Simulation summary

compound & symmetry & system & method & remark & result \\
\hline
interstitial B at the (114)[1-10] symmetric tilt grain boundary in C11b MoSi2 & - & one solute atom per 0.81 nm² & r²SCAN & not checked against measurements; the host has moments that may be an artifact; the fracture surfaces are metastable & EFS^seg (interstitial site in bulk MoSi2, solute unmoved by the cleavage, negative = binding) -1.81 eV \\
InAlP2 & P-4m2 & interstitial Cu & HSE & a lower state may be missing; this method missed its lab check & highest stable charge q 1 e; q_min (lowest stable charge state) 0.00 e \\
InGaZnO4 & P2/m & Li_{Zn}–Li_{Zn} complex, Ga and Zn ordered in rows, charge -1, spin 1/2, about Cs symmetry, nucleus: O with 1 Ga at 1.89 Å and 2 Li at 2.01 Å, with the most spin & HSE & - & ¹⁷O A-tensor eigenvalue of smallest magnitude 83.3 MHz; ¹⁷O principal hyperfine coupling constant (middle by magnitude) 85.6 MHz; ¹⁷O principal hyperfine coupling constant (largest in magnitude) -304 MHz; core-polarization contribution to the ¹⁷O isotropic hyperfine coupling constant 110 MHz \\
N(O) substitutional point defect at the 180° domain wall with (010) wall plane in FE orthorhombic Pca2_1 HfO2 & - & with the tetragonal pattern reversed and the polar layers in register, which is locally Pbca, at -2% biaxial strain across the polar axis, charge -1, defect at (0.25, 0.75, 0.25) of the non-polar parent's cell, 3-fold O site, one defect per 52 Å² of wall, wall moving with oxygen crossing the cation plane & PBEsol on r2SCAN+rVV10 geometries & not checked against measurements; uncorrected for its images' field, which can attract the wall & activation energy of the single wall step that crosses the defect, taken in the easier direction 0.716 eV; barrier to the wall stepping through the defect in the less favourable direction 0.747 eV; overall migration barrier of the domain wall past the defect in the easier direction 0.759 eV; overall energy barrier for the domain wall to pass the defect, harder direction 0.789 eV \\
VN & P-6m2 & Be on V's site, rich limits set by the pure elements or spontaneous vacancies, ignoring other compounds & PBEsol on r2SCAN geometries & not checked against measurements; a structure wasn't relaxed in its final electronic state & Be impurity formation energy in the V-rich limit, referenced to bulk Be 3.60 eV; Be impurity formation energy in the N-rich limit, referenced to bulk Be 0.84 eV \\
interstitial O near the interface of amorphous HfO2 on amorphous In2O3 & - & 6.8 Å into the amorphous In2O3 from interface 1, bonded to 1 In + 2 O at charge +2, bonded to 4 In at charge -2 & HSE & one site in one model; the defect moves or rebonds away from this site & total spin moment in charge state 0 0.00 μB; closest-neighbor bond length of the O atom, to In, charge state 0 2.047 Å; IAO atomic charge of O for the defect in charge state 0 -0.84 e \\
S-vacancy–2H complex near the interface of an amorphous HfO2 overlayer on monolayer WS2 & - & 1.5 Å from interface 1 in monolayer WS2 & HSE06+D3(BJ) & one site in one model; its depth differs with its charge; this method missed its lab check & 0/-1 transition energy above the valence-band top of single-layer WS2 2.00 eV \\
gas-phase ligand exchange between CrO2Cl2 and AlH(CH3)2 to form CrH(O)2Cl and Al(CH3)2Cl & - & - & r2SCAN-D4//ωB97X-D3(BJ) & not checked against measurements; a species has a lower, rearranged form & enthalpy change of the reaction at 298 K -66.4 kJ mol⁻¹ \\
ordered Ga0.75Al0.25P & P-43m & Ca_{Ga}, ordered phase of the alloy & DD-RSH-CAM & - & nearest-neighbor Ca-P distance (charge state 0) 2.67 Å; calcium displacement from the lattice site in the 0 charge state 0.34 Å; nearest-neighbor Ca-P distance (charge state -1) 2.65 Å; calcium displacement from the lattice site in the -1 charge state 0.04 Å \\
solid C6H18AsCl2NSi2 (SMILES C[Si](C)(C)N([As](Cl)Cl)[Si](C)(C)C) & - & 2 formula units per primitive cell of the P-1 molecular crystal & rev-vdW-DF2 & - & dens. 1.487 g/cm^3; wavenumber of the lowest-lying optical phonon at the Brillouin zone center 29 cm-1 \\
Mn-for-Si substitution at the Ru(0001)/Si-terminated CoSi2(111) CSL interface & - & one impurity atom per 0.86 nm², near-coincidence match of 7:13 surface cells, in-plane rotation 5.2°, misfit accommodated by straining the ruthenium 2% and 2% & RPBE & the same calculation in r2SCAN missed its lab check; an idealized interface, with no sites tried inside the Ru; the conductor would break within itself first & solute-induced change in the work of separation per solute atom in the Rice-Wang model, solute on the CoSi2 side after fracture (negative = embrittling) -0.63 eV \\
NH3-mediated Si–O bond hydrolysis in Si(OSiH3)3–OSiH3 (SiO2 cluster model) in water & - & 3 added explicit waters, c(etchant) = 1 mol/L, along the associative path & ωB97M-V/SMD//B3LYP-D4 & this method missed its lab check; the change with temperature is unreliable & Δ‡G at 80 °C (greatest increase from the reactants or any preceding local minimum) 82.8 kJ mol⁻¹; decadic logarithm of the Eyring–Polanyi rate per bond in s⁻¹ at 80 °C with etchant at 1 mol dm⁻³ 0.6 \\
[ReO3(C6H5O2)(H2O)](aq) & - & distorted octahedral, singlet, ligand bound by 1 phenolic O and 1 phenolic OH, protonated at coordinated phenolic O; ligand, in any protonation state: catecholate & B3LYP-D4/C-PCM with no outer waters & - & largest harmonic vibrational wave number ν̃ 3813 cm-1 \\
bare (100)-oriented copper surface & - & ordered monolayer of the amine C10H6F17N (R-NH2 → RNH2*, R = 1H,1H,2H,2H-perfluorodecyl), coverage 2.25 molecules nm⁻², 1 per surface cell & optB88-vdW on rev-vdW-DF2 geometries & this kind of calculation missed its lab check; such changes were mostly too negative; noisy by about 0.05 eV & overlayer-induced change in work function ΔW -0.98 eV \\
rutile MgF2 & P4_2/mnm & Ir_{Mg} & r2SCAN with HSE06 band edges & a charge may not be stable & q_min (lowest stable charge state) -3 e \\
reaction of B(CH3)3 with HI to form BI(CH3)2 and CH4 in the gas phase & - & - & ωB97M-V//ωB97X-D3(BJ) & - & quantum tunnelling correction factor at 100 °C from the Eckart model for the highest transition state 1.7; quantum tunnelling correction factor at 200 °C from the Eckart model for the highest transition state 1.4; quantum tunnelling correction factor at 300 °C from the Eckart model for the highest transition state 1.3; quantum tunnelling correction factor at 400 °C from the Eckart model for the highest transition state 1.2 \\
Ga-Zn-O in the amorphous phase (Ga:Zn at. ratio 2:1) & - & Ga atom (neighbours O at 1.82, 1.85 and 1.88 Å; nearest metal Ga at 2.91 Å; 1.63 Å from the defect) with the most spin in its sphere at an O vacancy (charge +1; the missing O was bonded to 3 Ga; nearest metals Ga at 1.6 Å, Ga at 2.1 Å, Ga at 2.2 Å, Ga at 3.1 Å and Zn at 3.3 Å) & LAK on r2SCAN geometries & a learned potential made the glass; this form is never the stable one in HSE06 & s-channel spin population in the atom's projector augmented-wave sphere 0.115 electrons; p-orbital spin population in the atom's PAW sphere 0.120 electrons; local d spin magnetization in the PAW sphere 0.003 electrons \\
the reaction CH3O* → CH3* + O* on Al-terminated NiAl(100) & - & - & r2SCAN+rVV10//rev-vdW-DF2 & the same calculation in rev-vdW-DF2 missed its lab check & activation energy (Ea) relative to the adsorbed reactant state 1.55 eV \\
Mo diffusion along the Σ13 (31-40)[0001] symmetric tilt grain boundary in hcp Ru & - & - & r²SCAN & this method missed its lab check & substitutional molybdenum energy relative to the most stable molybdenum state there 0.00 eV; energy of the Mo–vacancy complex on Ru sites above the most stable Mo configuration there 1.43 eV; energy difference between the Mo interstitial or interstitialcy and the most stable state of Mo there 1.97 eV \\
HfZrO4 & Pc & Al on Hf's site next to N on O's site, polar orthorhombic phase, Hf and Zr in alternate (001) planes, charge +3, spin 1/2, on the O site with 2 Hf and 1 Zr at a mean 2.11 Å, about C1 symmetry, nucleus: O with 1 Al at 1.89 Å, 1 Hf at 2.15 Å and 2 Zr at 2.23 to 2.28 Å, 2.61 Å from the atom with the most spin & PBEsol on HSE06 geometries & - & a_iso(¹⁷O) -0.36 MHz; anisotropic ¹⁷O hyperfine coupling constant b (A∥ = a + 2b) -2.06 MHz; ¹⁷O NQCC -1.75 MHz; spin density integrated over the atom's Voronoi cell 0.012 electrons \\
SiO2(101) surface in the α-cristobalite phase with a silanol number of 4.9 OH/nm² (single silanols) & - & etch step (*O)SiF3 + HF(g) + MeOH(g) → *OH + CH3OH(g) + SiF4(g) (HF breaking the last Si-O back bond, with MeOH as the proton's relay; once the site has reacted with 2 HF), 1.63 nm² surface cell & r2SCAN+rVV10 & not checked against measurements & energy of co-adsorption of both molecules prior to reaction (exothermic negative) -1.42 eV; ΔE (separated reactants → separated products) -0.10 eV; reaction energy from separated reactants to separated products at the most favorable site found -0.19 eV; adsorbed product complex energy with respect to the isolated reactants -1.31 eV; combined desorption energy of the two volatile products 1.21 eV \\
4H-SiC & P6_3mc & B_{C}–S_{C} complex, lowest-energy configuration for each charge state & r²SCAN & not checked against measurements & minimum eigenvalue of the elastic dipole tensor P(q = -1), electron chemical potential at the VBM (positive for a defect that expands the host) 20.4 eV; intermediate principal double-force moment of the defect (elastic dipole, positive = expansive), charge -1, Fermi level at the top of the valence band 23.2 eV; highest principal component of the elastic dipole tensor, P_max (charge state -1, Fermi level at the valence band maximum, positive for expansion of the host) 24.9 eV \\
amorphous In-Ga-Zn-O (In:Ga:Zn = 5:1:6) & - & In atom (bonded to 6 O; 3.80 Å from the defect) at an O vacancy with one H 3.3 Å away (charge -1; as H on metal; the missing O was bonded to 2 In and 2 Zn; the metals nearest to the vacant site are In at 1.6 Å, Zn at 1.8 Å, Zn at 2.0 Å, Zn at 2.3 Å and Zn at 3.6 Å) & HSE06 on r2SCAN geometries & such values missed their lab check, which had only other elements; a learned potential made the glass; it may ionize in a larger cell; metals trap two of the electrons, and in HSE06 such forms are almost never as stable as charge +1; the sign means little, as η is near 1 & quadrupole coupling constant C_Q of ¹¹⁵In 179 MHz \\
TiAl & P4/mmm & argon diffusing interstitially, transport along [001], the axis of lowest mobility & RPBE + harmonic transition-state theory on rescaled r2SCAN geometries and vibrations & not checked against measurements; run without spin, though r2SCAN would give the crystal moments; most of the impurity would be trapped at vacancies, so a measured diffusivity would be lower; reaching this path from the most stable site may cost more & log10 of the diffusion coefficient in m²/s at 100 °C -20.5; log10 of the diffusion coefficient in m²/s at 400 °C -13.9; log10 of the diffusion coefficient in m²/s at 800 °C -10.9; diffusion activation energy Q (from the slope of the Arrhenius plot at 400 °C) 1.10 eV; log10 D0 (D0 in m²/s, T = 400 °C) -5.6 \\
In-Zn-O in the amorphous phase (In:Zn at. ratio 1:2) & - & In atom (neighbours O at 2.07, 2.08, 2.10 and 2.13 Å; nearest metal Zn at 3.12 Å; 2.37 Å from the defect) at an O vacancy with one H 2.4 Å away (charge 0; as H on metal; the missing O was bonded to 2 In and 1 Zn; the metals nearest to the vacant site are In at 1.8 Å, Zn at 1.8 Å, In at 2.4 Å, In at 3.1 Å and Zn at 3.7 Å) & r²SCAN & a learned potential made the glass; this form is never the stable one in HSE06 & s-channel spin population in the atom's projector augmented-wave sphere 0.002 electrons; p-orbital spin population in the atom's PAW sphere 0.001 electrons; local d spin magnetization in the PAW sphere 0.001 electrons \\
gaseous MoCl4(thf)2⁺ & - & doublet, cation of: tetrachlorobis(tetrahydrofuran)molybdenum & ωB97X-D3(BJ) & - & Mo–Cl distance (center to ligand) 2.276 Å; Mo–O distance (center to ligand) 2.029 Å; Cl-Mo-Cl bond angle (min.) 89 °; largest Cl–Mo–Cl bond angle 180 °; Cl–Mo–O angle 90 °; ∠O–Mo–O 180 ° \\
GaN & - & Fe_{Ga}–Li_{i} complex, charge +1, spin 5/2, about Cs symmetry, nucleus: Ga with 4 N at 1.94 to 1.95 Å, 3.19 Å from the atom with the most spin, mean of 2 alike, the lower in isotropic coupling's size of 2 such & PBEsol on HSE06 geometries & the isotropic part lacks core polarization & ⁶⁹Ga isotropic hyperfine coupling 9.67 MHz; dipolar hyperfine coupling T(⁶⁹Ga) (A∥ = A_iso + 2T) 1.28 MHz \\
an O vacancy near the interface of Al2O3 on In-terminated InAs(001) & - & 3.2 Å into the amorphous Al2O3 from interface 2, the lower cation-terminated (001) face of InAs against Al2O3, at a site bonded to 3 Al & r²SCAN & one site in one model; shallow levels aren't counted; includes a wider rearrangement of the stack; a nearby site is lower; a lower state of another sort isn't counted; a lower structure may be missing & charge state with the lowest formation energy at every Fermi level in the InAs gap 2 e \\
amorphous In-Ga-Zn-O (In:Ga:Zn = 1:4:1) & - & Ga atom (bonded to 4 O; 3.78 Å from the defect) at an O vacancy (charge 0; the missing O was bonded to 2 Ga and 1 Zn; nearest metals Zn at 1.3 Å, Ga at 1.5 Å, Ga at 2.9 Å, Ga at 3.2 Å and Ga at 3.3 Å) & r²SCAN & such values missed their lab check; a learned potential made the glass & ⁷¹Ga quadrupole coupling constant (C_Q) 20.9 MHz; ηQ 0.45 \\
In-Ga-O in the amorphous phase (In:Ga at. ratio 2:1) & - & O atom (bonded to 3 In; 3.15 Å from the defect) at an O vacancy (charge +2; the missing O was bonded to 3 In; nearest metals In at 2.2 Å, In at 2.3 Å, In at 2.5 Å, In at 3.4 Å and In at 3.4 Å) & HSE06 on r2SCAN geometries & such values missed their lab check; a learned potential made the glass & ¹⁷O quadrupole coupling C_Q (eQV_zz/h) -3.46 MHz \\
TiO2 (anatase, 12 f.u.) with Ti partially replaced by 4 Zn and 8 Sb & - & lowest in energy of the configurations sampled, Cm structure relaxed to zero stress, undistorted anatase axes a ≤ b & r2SCAN+rVV10 & not checked against measurements & unit-cell dimension a 3.921 Å; b-axis length 3.942 Å; lattice parameter c 9.805 Å; unit-cell volume per formula unit (V/Z) 37.90 Å3; maximum absolute deviation of the lattice angles α, β, γ from 90° 0.3 ° \\
adsorbed CH2CHCH2O on Ni(111) & - & - & rev-vdW-DF2 & this method missed its lab check & formation energy taking CH4(g), H2O(g) and H2(g) as reference states 2.65 eV \\